Computed values

Formula, Space group, Case, Functional, Mean outward shift of the defect site's first shell of neighbours [Å], Largest shift of a host atom [Å]
Sb2AsS2, "C2/m, #12", "neutral Sb-on-As antisite (Sb_As), supercell of 30 atoms", r2SCAN, 0.115, 0.124
ordered Al0.5Ga0.5P, "P-4m2, #115", "neutral Ga vacancy (V_Ga), supercell of 32 atoms", PBE, -0.052, 0.053
In2GaAl2As5, Cm, "neutral Al-on-In antisite (site 2 of 2), 30-atom cell", PBEsol, -0.135, 0.159
ordered Al0.75Ga0.25P, "P-43m, #215", "neutral Ga vacancy (V_Ga), supercell of 32 atoms", PBE, -0.035, 0.035
Si2GeSn, P3m1, "neutral Sn vacancy, 36-atom cell", PBE, -0.510, 0.661
TiSn3O8, "Cmmm, #65", "neutral Sn vacancy (V_Sn) (site 2 of 2), supercell of 24 atoms", PBEsol, 0.146, 0.201
CdZn2Se3, "P63mc, #186", "neutral Zn vacancy (V_Zn) (site 1 of 2), supercell of 48 atoms", PBEsol, -0.129, 0.341
CuPt-ordered In0.5Ga0.5As, "R3m, #160", "neutral As vacancy (V_As) (next to 1 Ga and 3 In), supercell of 28 atoms", PBEsol, -0.264, 0.518
InAlS3, "P63/mmc, #194", "neutral In vacancy (V_In), supercell of 30 atoms", LDA, -0.025, 0.214
ordered W0.5Mo0.5SSe, "P-6m2, #187", "neutral Se vacancy (V_Se), -1.5% biaxial epitaxial strain on (0001) (ordered-phase indexing), 24-atom simulation cell", PBE+D3(BJ), -0.050, 0.067
NbSi3C4, P3m1, "neutral Si vacancy (site 3 of 3), 32-atom cell", r2SCAN, 0.307, 0.496
BiSbTe3, "C2/m, #12", "neutral Bi vacancy (V_Bi), supercell of 30 atoms", PBE+D3(BJ), -0.011, 0.452
beta-Ga2Se3, Cc, "neutral Ga vacancy (site 1 of 2), 30-atom cell", PBEsol, 0.021, 0.754
W2SSe3, P3m1, "neutral W vacancy (next to 3 S and 3 Se), 24-atom cell", PBE+D3(BJ), -0.016, 0.119
SrGaAl, "P-6m2, #187", "neutral Sr vacancy (V_Sr), supercell of 24 atoms", PBEsol, -0.010, 0.105
ordered AlTa0.5Nb0.5N2O, "P1, #1", "neutral N vacancy (V_N) (site 1 of 4), supercell of 30 atoms", PBEsol, -0.101, 0.202
Ga4Al2P3As3, "Cm, #8", "neutral Ga vacancy (V_Ga) (site 1 of 4), supercell of 36 atoms", PBE, -0.197, 0.226
ordered Si0.5Ge0.5, "R-3m, #166", "neutral Si-on-Ge antisite (Si_Ge), supercell of 64 atoms", PBEsol, -0.037, 0.038
ZnSiH6, "Imma, #74", "neutral Si vacancy (V_Si), supercell of 32 atoms", PBE, -0.238, 1.356
TaWS4, "P-6m2, #187", "neutral W vacancy (V_W), supercell of 24 atoms", PBE+D3(BJ), 0.036, 0.083
goethite (HFeO2), Pnma, "neutral Fe vacancy, 32-atom cell", PBE, 0.155, 0.398
B2NP, "P3m1, #156", "neutral P-on-N antisite (P_N), supercell of 36 atoms", PBEsol, 0.240, 0.262
ordered Hf0.75Ti0.25S2, "P2/m, #10", "neutral Hf vacancy (V_Hf) (site 3 of 3), supercell of 24 atoms", r2SCAN+D3(BJ), -0.018, 0.028
ordered Sc0.8Al0.2N, "R-3m, #166", "neutral N vacancy (V_N) (site 2 of 3), supercell of 40 atoms", PBE, 0.061, 0.062
HgZn7S6Te2, P3m1, "neutral S vacancy (site 3 of 6), 48-atom cell", PBEsol, -0.415, 0.608
Ga2Al5P2As5, Cm, "neutral P-on-As antisite (site 4 of 5), 42-atom cell", PBE, -0.068, 0.068
ZnCr2O2Se2, "Cm, #8", "neutral Cr vacancy (V_Cr) (site 2 of 3), supercell of 28 atoms", PBEsol, 0.267, 1.067
Ba2NbTiO6, P4/mmm, "neutral O vacancy (next to 1 Nb and 1 Ti), 30-atom cell", PBEsol, 0.056, 0.069
ScHf2C3, "P-3m1, #164", "neutral Hf vacancy (V_Hf), supercell of 24 atoms", PBEsol, 0.097, 0.104
ordered In0.5Ga0.5Se0.75Te0.25, "P3m1, #156", "neutral Se vacancy (V_Se) (site 2 of 3), supercell of 32 atoms", PBE+D3(BJ), 0.735, 0.756
Bi2O2Se, "I4/mmm, #139", "neutral Bi vacancy (V_Bi), supercell of 25 atoms", r2SCAN, 0.175, 0.177
ordered Ge0.25Si0.75O2, "C2/m, #12", "neutral O vacancy (V_O) (site 3 of 3), supercell of 36 atoms", PBEsol, -0.139, 0.619